Calculated properties

We ran rev-vdW-DF2 on tetragonal TiNb4C4 [I4/m] (remark: doubtful: it includes the strain energy of another functional's geometry) and found that its ΔH_f is -0.73 eV per atom.